Simulation summary

MoN2W (P3m1) by DFT-PBEsol => density of states within about 0.4 eV of the Fermi level 0.368 states/eV per atom
CNZr2(1 1 0) surface (P4/mmm), 13.8 Å thick film by DFT-PBEsol => surface energy 1.67 J/m²